{"compound": "Ta (0001)", "space_group": "#194", "system": "film 5.0 angstroms in thickness", "method": "DFT-r2SCAN", "E_vac − EF [eV]": 3.35, "measured": "Ta (Im-3m): work function = 4.15 eV (polycrystal, preferred literature value)"}